Simulation summary

compound & symmetry & measured & method & result \\
\hline
NpFe2Si2 & I4/mmm & - & r2SCAN & atomic volume 15.7 Å3/atom \\
BaTaO$_{2}$(OH)$_{3}$ & P1, No. 1 & - & r2SCAN+rVV10 & E$_{f}$ -2.31 eV per atom \\
Sr$_{2}$CuNiO$_{4}$ (strontium copper nickel oxide) & I4/mmm, No. 139 & - & r2SCAN+U & calculated density 5.79 g/cm3; energy above the lowest-energy combination of other phases 131 meV per atom; DOS at E$_{F}$ 0.06 per eV per atom \\
InOCl & P2$_{1}$3, No. 198 & InOCl (Pmmn): density 4.64 g/cm³ & HSEsol & theoretical E$_{g}$ (direct) 2.85 eV; calculated density 5.80 g/cm3; energy above the lowest-energy combination of other phases 150 meV per atom \\
Eu$_{2}$Ti$_{2}$O$_{7}$ (europium titanium oxide) & C2/m, No. 12 & - & r2SCAN & maximum on-site magnetic moment 5.93 μB \\
Cr3GeN & P-421m & - & r2SCAN & magnetization M 0.00 μ_B/atom \\
natisite-type Li$_{2}$TiSiO$_{5}$ & - & - & an optimally tuned hybrid (PBE-based) & theoretical band gap indirectness (E$_{dir}$ − E$_{g}$) from the optimally tuned hybrid 0.36 eV; tuned fraction of short-range exact exchange 26.5 %; quadratic spread of the Wannier function used to tune the functional 1.15 Å² \\
trirutile Cr$_{2}$WO$_{6}$ & - & density 6680 kg/m³, or 6.68 g/cm³ & r2SCAN+U+rVV10 & calculated density 6.86 g/cm3; energy above the lowest-energy combination of other phases -28 meV per atom \\